Computed values

LaCl3 (10-10) surface, reaction La* + Cl* + iPrOH(g) → La(OiPr)* + HCl(g) at a top La atom (originally bonded to 8 Cl), cell area 1.96 nm² / r2SCAN+rVV10 (remark: not checked against measurements) / reaction energy for uptake of the ligand 0.36 eV
HfO2 in Pca21, Y on Hf's site next to a vacancy of O, in its lowest form at each charge / HSE (remark: not checked against measurements) / lowest eigenvalue of the elastic dipole tensor in charge state +1, with the Fermi level at the VBM (positive for lattice expansion) 3.7 eV / elastic dipole P_mid (intermediate eigenvalue, positive for outward expansion of the crystal), charge +1, E_F = VBM 7.0 eV / largest principal value of the elastic dipole tensor in charge state +1 with the Fermi level at the VBM (positive for lattice expansion) 10.7 eV
a 2-atom Nb cluster on bare WC(0001), ending in W, lowest form found, unreacted with the surface / r2SCAN+rVV10 (remark: this method missed its lab check) / binding energy per atom relative to isolated adatoms (positive = bound) 0.20 eV / reaction energy for cluster(N) → cluster(N−1) + isolated adatom, all adsorbed 0.40 eV / E_form per atom (vs. bulk metal) 0.77 eV / cohesive energy per atom of the adsorbed cluster, including its bonding to the surface, vs. free atoms (positive = bound) 5.99 eV
(0001) face of alpha-phase Al2O3, hydroxylated to 5.1 terminally bound and 5.1 bridge-bonded OH per nm², surface Al atom (bonded to 4 O, and to N of the adsorbate; 1.6 Å below the adsorbate-free surface's top heavy atom) beside intact adsorbed pyridine, adsorption density 0.73 nm⁻² / PBEsol ΔSCF on r2SCAN+rVV10 geometries (remark: its calibration, in a metal, may not carry over; a bond of the surface opens) / binding energy E_b of the aluminum 2p3/2 level with respect to the vacuum level of the surface without adsorbates (calibrated to one measured line) 79.86 eV